First-principles data

r²SCAN gives CsLiSe (space group P$\bar{6}$m2, #187) an electron effective mass of 0.33 mₑ. LDA predicts that CsScS2 (space group C2/c) has an electron effective mass of 1.40 mₑ. GLLB-SC predicts that MgHgZn$_2$S$_4$ (space group P$\bar{4}$m2, #115) has an electron effective mass of 0.21 mₑ. LDA gives Tl$_3$FBr$_2$ (space group Immm, #71) an electron effective mass of 0.26 mₑ. LDA predicts that NbV$_3$O$_{10}$ (space group P1, #1) has an electron effective mass of 1.01 mₑ. HISS gives Y$_2$In$_2$GaN$_5$ (space group R$\bar{3}$m, #166) an electron effective mass of 0.22 mₑ. GGA-PBEsol predicts that Na$_4$Ca$_4$As$_3$P (space group P$\bar{4}$3m, #215) has an electron effective mass of 0.23 mₑ. r²SCAN+D4 predicts that Ca$_3$Al$_2$Te$_6$ (space group R3, #146) has an electron effective mass of 0.85 mₑ. GGA-PBEsol gives TiSiC$_2$ (space group R3m, #160) an electron effective mass of 0.83 mₑ. LDA gives Mg$_5$Se$_4$Te (space group R3m, #160) an electron effective mass of 0.18 mₑ. r²SCAN predicts that Ga$_7$P$_5$As$_2$ (space group R3m, #160) (remark: doubtful) has an electron effective mass of 0.21 mₑ. HSE predicts that Be$_3$Zn$_3$Te$_4$Se$_2$ (space group P1, #1) (remark: doubtful) has an electron effective mass of 0.33 mₑ. r²SCAN predicts that Sn$_2$BiNbO$_6$ (space group R3, #146) has an electron effective mass of 1.23 mₑ. r²SCAN+D3(BJ) gives In3GaSe3S (space group Cm) an electron effective mass of 0.14 mₑ. GGA-PBEsol predicts that CuSn2GaO4 (space group C2/m) has an electron effective mass of 0.55 mₑ. GGA-PBEsol predicts that SrBe2PAs (space group I4mm) has an electron effective mass of 0.60 mₑ. GGA-PBEsol gives SrScAlTeSe$_3$ (space group Aem2, #39) (remark: doubtful) an electron effective mass of 0.76 mₑ. HSE gives CrP2 (space group P63/mmc) an electron effective mass of 0.61 mₑ. GGA-PBEsol predicts that AlNbO$_4$ (space group Cmmm, #65) has an electron effective mass of 0.84 mₑ. TPSS gives Mg$_4$P$_2$O (space group I4/mmm, #139) an electron effective mass of 0.32 mₑ. PBEsol+D3(BJ) gives Ga$_2$BP$_3$ (space group P3m1, #156) an electron effective mass of 0.37 mₑ. BEEF-vdW gives SbInSe2 (space group Cm) an electron effective mass of 0.33 mₑ. GGA-PBEsol gives CdZnGeSe4 (space group I-4) an electron effective mass of 0.11 mₑ. r²SCAN+rVV10 predicts that BaPbLu$_4$O$_8$ (space group Amm2, #38) has an electron effective mass of 0.71 mₑ. LDA gives CsRbZn$_2$P$_2$ (space group P$\bar{3}$m1, #164) (remark: doubtful) an electron effective mass of 0.36 mₑ. HISS predicts that Mg$_2$Pb$_5$S$_4$Se$_3$ (space group R3m, #160) has an electron effective mass of 0.29 mₑ. r²SCAN predicts that Rb$_4$Pd$_2$Se$_3$S (space group Cm, #8) (remark: doubtful) has an electron effective mass of 0.68 mₑ. r²SCAN gives BeOsSi (space group I4mm, #107) an electron effective mass of 0.52 mₑ. GGA-PBEsol gives Li$_2$AlBS$_4$ (space group I$\bar{4}$, #82) an electron effective mass of 0.44 mₑ. r²SCAN predicts that Ba$_2$HgO$_2$Br$_2$ (space group C2/m, #12) has an electron effective mass of 0.54 mₑ. r²SCAN predicts that Sc$_2$YGaN$_4$ (space group R3m, #160) has an electron effective mass of 0.35 mₑ. HSE predicts that LiScSSe (space group P3m1, #156) has an electron effective mass of 0.97 mₑ.